Calculated properties

Calculations on As2SSc3 (Immm, orthorhombic) with PBEsol yield a calculated band gap of 0.00 eV.
With r2SCAN+rVV10+SOC, we obtain for AlCNbZr (P-3m1, trigonal) a volume of 15.8 Å³ per atom.
With PBEsol, we obtain for the (10-10) surface of La3Rh2CuIn3 (P-62m) (19.5 Å film) a density of states within about 0.2 eV of the Fermi level of 0.647 states/eV per atom.
Calculations on the (11-20) surface of InAl2 (P-3m1) (7.5 Å film) with PET-OMAD-S (machine-learned potential) yield a surface energy of 0.63 J/m².
Calculations on CGeSi2 (Cm, monoclinic) with r2SCAN yield a lattice constant a of 12.96 Å, a lattice constant b of 3.453 Å, a lattice constant c of 8.448 Å and a β of the conventional cell of 106.1 °.
Calculations on sulfur substituting for tellurium (STe) in platinum ditelluride (P-3m1, trigonal) (1/18 substitution) with PBEsol (remark: doubtful: it relaxed to a cell whose proportions differ from the given one's by over 8%) yield a density of states within about 0.4 eV of the Fermi level of 0.391 states/eV per atom.
Calculations on the (010) surface of Ba2Se3 (Cmc2_1, orthorhombic) (film thickness 4.4 Å) with r2SCAN yield an ionization potential of 4.90 eV.
Calculations on Nb2Ru (P-3m1, trigonal) with PBEsol yield an elastic constant C33 of 342.8 GPa, an elastic constant C44 of 119.1 GPa, a Poisson's ratio (Hill average) of 0.319, a longitudinal speed of sound in a polycrystal of 6.070 km/s, a transverse speed of sound in a polycrystal of 3.132 km/s and an elastic Debye temperature of 414.3 K.
With HSE12, we obtain for Al2As4Ba2Mg (C2/m, monoclinic) a calculated band gap of 1.09 eV.
With HSE06, we obtain for the (11-20) surface of AsBa2GaPt6 (R-3m, rhombohedral) (film thickness 6.7 Å) a calculated band gap of 0.00 eV.
Calculations on the (110) surface of AgCuInY (F-43m, cubic) (film thickness 4.8 Å) with mTASK yield a density of states within about 0.2 eV of the Fermi level of 0.401 states/eV per atom.
With PBEsol, we obtain for Bi substituting for Sn in Ba3Sn2O7 (I4/mmm) (1 in 4) (remark: doubtful) a net spin moment of the cell of 0.375 μB and a largest spin moment on one atom of 0.069 μB.
With rVV10, we obtain for Se substituting for S (site 2 of 5) in Hf2TaS5Te (P1) (1 in 20) a substitution energy of 0.62 eV.
Calculations on the (100) surface of In3AlSb4 (C2/m) (14.0 Å film) with PBEsol yield a mean distance to the nearest neighbour of 2.908 Å, a distance between the film's outermost nuclei of 12.02 Å and a shortest distance between two atoms of 2.734 Å.
Calculations on Ag3Bi4Pd8Y (I4/mmm, tetragonal) with PET-MAD-S 1.6 (machine-learned potential) (remark: doubtful: it relaxed to a cell whose proportions differ from the given one's by over 8%) yield a transverse speed of sound in a polycrystal of 1.319 km/s and an elastic Debye temperature of 166.5 K.
With r2SCAN, we obtain for palladium substituting for silicon (PdSi) in Cr3Si-type Nb3Si (1/8 substitution) a substitution energy of 0.94 eV.